Simulation summary

Hf3Au2CuAl3 (P31m), neutral Au-on-Al antisite, 27-atom cell, from the pure elements by MACE-MPA-0 (machine-learned potential) => formation energy E_f 0.15 eV
Sn6InCu3Au2 (No. 148), neutral antisite In on the Au sublattice, 24-atom supercell, referenced to the pure elements by rev-vdW-DF2 (remark: doubtful: it includes the strain energy of another functional's geometry) => formation energy E_f 0.90 eV
Ga4BAs3Sb2 (No. 160), neutral As vacancy (site 1 of 3), 40-atom supercell, referenced to the pure elements by r²SCAN+D3(BJ) (remark: doubtful: it includes the strain energy of another functional's geometry) => formation energy E_f 2.53 eV
Mg3Y3Zn2Al (P31m), neutral Al-on-Mg antisite, 27-atom cell, from the pure elements by MS0 (remark: doubtful: it includes the strain energy of another functional's geometry) => formation energy E_f -0.48 eV